Q: What does ωB97X-D3(BJ) give for gaseous Mg(OH)(hfac)⁺ (doublet, cation of: (hexafluoroacetylacetonato)(hydroxo)magnesium)?
A: The shortest Mg-O distance (center to ligand) is 1.727 Å, the longest Mg-O distance (center to ligand) is 2.049 Å, the smallest O-Mg-O angle is 84 degrees and the largest O-Mg-O angle is 138 degrees.